First-principles data

DFT (PBEsol) predicts that antipolar orthorhombic (Pbca) HfO2 doped with 6.25 cat.% Sn (ε_xx = ε_yy = +2% referred to the polar phase's (001) plane, this phase's own lowest-energy orientation, one SQS realization, Hf30Sn2O64) (remark: not checked against measurements) has an energy relative to the polar Pca21 film of -18.1 meV per formula unit.
r2SCAN+rVV10 gives monoclinic (P21/c) Hf0.5Zr0.5O2 with Sc on 12.5% of the cation sites and compensating vacancies on 3.12% of the O sites (clamped to the polar phase's (111) plane at +2% biaxial strain, in its own lowest orientation, one quasi-random Hf14Zr14Sc4O62 cell) (remark: not checked against measurements; the polar phase is strongly distorted) an energy relative to the polar Pca21 film of 9.1 meV per formula unit.